Simulation summary

Within r²SCAN, 2H-silicon is found to have an energy relative to the diamond cubic phase of 12.98 meV atom⁻¹.

W3Ni in Pm-3m was studied in r²SCAN, where its lowest q = 0 optical phonon frequency ν_opt (minus sign if imaginary) equals 152.0 cm-1, its electron-phonon coupling parameter equals 0.561 and its 300 K electron mean free path equals 4.910 nm.